compound	symmetry	method	remark	result
Pb2CsFrF6	Fm-3m, cubic	PBEsol	-	harmonic mean of the directional hole effective masses 0.330 mₑ; VRH shear modulus G 17.68 GPa; polycrystalline Young's modulus (Hill) 46.87 GPa; ω_max(Γ) of the simulation cell 418.2 1/cm; Poisson's ratio (Voigt–Reuss–Hill average) 0.326; isotropic aggregate V_P 3.232 km/s
GaAl3As3Sb	Cm	PBEsol	-	harmonic mean of the directional hole effective masses 0.179 mₑ; VRH shear modulus G 37.13 GPa; polycrystalline Young's modulus (Hill) 93.86 GPa; Poisson's ratio (Voigt–Reuss–Hill average) 0.264; theoretical Vickers hardness (H_v, empirical model) 5.606 GPa
Ga2InP2As	I-4m2, tetragonal	PBEsol	-	harmonic mean of the directional hole effective masses 0.127 mₑ; VRH shear modulus G 41.45 GPa; polycrystalline Young's modulus (Hill) 104.6 GPa; elastic modulus C11 135.8 GPa; elastic modulus C12 28.24 GPa
ZnRbP	P63/mmc, hexagonal	SCAN	-	harmonic mean of the directional hole effective masses 0.213 mₑ
NaAg3ZrSe4	P-43m	WC	-	harmonic mean of the directional hole effective masses 0.637 mₑ
CsRbLi2Hg2Se4	Cmm2	PBEsol	doubtful	harmonic mean of the directional hole effective masses 1.239 mₑ
VLiBeO4	I-4, tetragonal	LDA+U	doubtful	harmonic mean of the directional hole effective masses 5.276 mₑ
MgPb2S3	P-3m1, trigonal	PBEsol	-	harmonic mean of the directional hole effective masses 0.224 mₑ; VRH shear modulus G 32.69 GPa; polycrystalline Young's modulus (Hill) 84.05 GPa; elastic modulus C11 99.97 GPa; elastic modulus C12 42.32 GPa
Cd3Hg2S4Se	R3m, rhombohedral	mBEEF	-	harmonic mean of the directional hole effective masses 0.202 mₑ
HgCd5SSe5	R3, rhombohedral	r2SCAN	-	harmonic mean of the directional hole effective masses 0.237 mₑ
KLiMgS2	I-4m2	LDA	-	harmonic mean of the directional hole effective masses 1.166 mₑ
NaAlH4	Cmcm	PBEsol	doubtful	harmonic mean of the directional hole effective masses 1.307 mₑ
ZnCdMg2SeS3	Cm, monoclinic	PBEsol	doubtful	harmonic mean of the directional hole effective masses 0.536 mₑ
Ga2AlP3Ge3S3	P31m, trigonal	rVV10	-	harmonic mean of the directional hole effective masses 0.312 mₑ; VRH shear modulus G 22.40 GPa; polycrystalline Young's modulus (Hill) 55.62 GPa; ω_max(Γ) of the simulation cell 402.2 1/cm; ΔH_mix relative to AlPGeS (P3m1) and GaPGeS (P3m1) -3.687 meV per atom; Poisson's ratio (Voigt–Reuss–Hill average) 0.242
GaAuS2	P42/m, tetragonal	PBEsol+D3(BJ)	doubtful: it relaxed to a cell whose proportions differ from the given one's by over 8%	harmonic mean of the directional hole effective masses 0.591 mₑ
Zn3Mg3GeO8	C2/m, monoclinic	r2SCAN	doubtful	harmonic mean of the directional hole effective masses 0.858 mₑ
Rb2AuBi	Cmcm	r²SCAN+SOC	doubtful	harmonic mean of the directional hole effective masses 0.732 mₑ
AlSc2RhS6	R-3, rhombohedral	r2SCAN	-	harmonic mean of the directional hole effective masses 0.787 mₑ; ω_max(Γ) of the simulation cell 357.4 1/cm; ΔH_mix relative to RhAl3S6 (R-3) and RhSc3S6 (R-3) 37.09 meV per atom
ZnCsRbO2	I4mm, tetragonal	HSE06	doubtful	harmonic mean of the directional hole effective masses 1.964 mₑ
SnMgRb2Se4	I-4, tetragonal	r²SCAN+D3(BJ)-ATM	-	harmonic mean of the directional hole effective masses 0.833 mₑ
BaNa4Sb2	R-3m, rhombohedral	MVS	-	harmonic mean of the directional hole effective masses 0.632 mₑ
PbCaLi2Br6	R3, rhombohedral	LDA	-	harmonic mean of the directional hole effective masses 1.620 mₑ
HfLi2Cs2Se4	C222, orthorhombic	vdW-DF2	-	harmonic mean of the directional hole effective masses 1.131 mₑ
KTaN2	I-42d	PBEsol	-	harmonic mean of the directional hole effective masses 0.944 mₑ; VRH shear modulus G 28.48 GPa; polycrystalline Young's modulus (Hill) 73.31 GPa; elastic modulus C11 113.8 GPa; elastic modulus C12 25.04 GPa
K3Cs3TeS2Se3	R3, rhombohedral	LDA	-	harmonic mean of the directional hole effective masses 2.764 mₑ
Au4Mg2SeS7	P1, triclinic	PBEsol	doubtful	harmonic mean of the directional hole effective masses 0.955 mₑ
Zn3HgTe3S	Cm, monoclinic	PBEsol	doubtful: the gap is so narrow that the bands may be inverted	harmonic mean of the directional hole effective masses 0.140 mₑ
Ga5InSe5S	Cm, monoclinic	MS-B86bl	-	harmonic mean of the directional hole effective masses 0.324 mₑ
MgLuPO	R-3m, rhombohedral	TASK	-	harmonic mean of the directional hole effective masses 0.649 mₑ
BaSrNI	P63mc, hexagonal	r2SCAN	doubtful	harmonic mean of the directional hole effective masses 6.695 mₑ
SnPb2SSe2	P-3m1, trigonal	r2SCAN	doubtful: the gap is so narrow that the bands may be inverted	harmonic mean of the directional hole effective masses 0.099 mₑ
W4Te5Se3	Cm, monoclinic	EV93	doubtful	harmonic mean of the directional hole effective masses 1.276 mₑ